Calculated properties

MgCrSi₂O₆ (C2/c)
functional: r2SCAN+U shifted to the HSE06 gap
static refractive index n(0): 1.70
high-frequency dielectric constant ε∞: 2.90
real refractive index (589 nm): 1.72
long-wavelength birefringence: 0.026
optical anisotropy Δn (589 nm): 0.027
Abbe number: 47

Sr₂Pd₆SiB (R3̄m)
functional: r²SCAN
shear modulus G: 34.8 GPa
tensile modulus: 94.6 GPa
Poisson's ratio σ: 0.36
mass density: 7.82 g/cm^3
bulk modulus B: 112 GPa
universal anisotropy index A^U: 0.59